{"formula": "alpha-Ge", "case": "Ca_Ge, μi = μi(pure element) for every species", "xc": "DFT-HSE06", "remark": "an unsure finite-size correction; not checked against measurements", "midgap formation energy [eV]": 1.89, "lowest-formation-energy charge state at midgap [e]": -2, "defect formation energy at the valence band maximum (q = -1) [eV]": 2.37, "defect formation energy at the valence band maximum (q = -2) [eV]": 2.64}
{"formula": "amorphous InGaZnO4", "case": "O atom (neighbours In at 2.12 Å (which has 4 O), Ga at 2.12 Å (6 O), In at 2.13 Å (6 O), In at 2.42 Å (6 O); 2.21 Å from the defect) at an O vacancy (charge +2; the missing O was bonded to 3 In and 1 Ga; nearest metals In at 2.1 Å, Ga at 2.3 Å, In at 2.5 Å, In at 3.0 Å and Ga at 3.3 Å)", "xc": "LAK on r²SCAN geometries", "remark": "such values missed their lab check; a learned potential made the glass; includes a lasting rearrangement of the glass", "electric quadrupole coupling constant C_Q of the O-17 nucleus [MHz]": -2.77, "asymmetry ηQ of the quadrupole coupling tensor": 0.32}